DFT results

| compound | space group | method | calculated gap between filled and empty bands at the mesh's k-points, which can be wider than the band gap (0 if under 0.1 eV) [eV] |
|---|---|---|---|
| MnGa2As3O12 | C2 | PBE+U | 1.30 |
| magnesium chromium niobium oxide (Mg2Cr2Nb2O9) | C2 | PBE+U | 1.07 |